{"compound": "ZrY3As4", "space_group": "Cmmm, no. 65", "system": "Bi(As) (next to 4 Y and 2 Zr), on 1 of 16 sublattice sites", "method": "PET-OMat-S (machine-learned potential)", "ΔE_sub [eV]": 1.8}
{"compound": "MoSSe", "system": "Cl(S) in a sheet, on 1 of 12 sublattice sites", "method": "r2SCAN", "remark": "doubtful", "ΔE_sub [eV]": 1.0}